Simulation summary

| Formula | Space group | Theory | N(E) within ~0.4 eV of E<sub>F</sub> [states/eV per atom] |
|---|---|---|---|
| LaPd<sub>2</sub>Zn<sub>2</sub> | Fmmm | r2SCAN+SOC | 0.468 |
| NbCuAl | I4mm | PBEsol | 0.408 |